First-principles data

## SbSF (P21/c)
r²SCAN+rVV10 results
energy of formation: -1.26 eV/atom

## LuHf3Be4Ge4 (Fmm2)
DFT-r2SCAN results
net moment: 0.00 μB/atom

## Al2GeAs (P-4m2)
G₀W₀@r²SCAN results
lifetime of electrons at 2 eV by G0W0: 22.1 fs
inelastic mean free path of electrons at 2 eV by G0W0: 12.2 nm
inelastic mean free path of electrons at 5 eV by G0W0: 2.2 nm
lifetime of holes at 2 eV by G0W0: 3.3 fs
inelastic mean free path of holes at 2 eV by G0W0: 1.7 nm

## Ca4Pb2Bi (I-42d)
DFT-PBEsol results
net moment: 0.00 μB/atom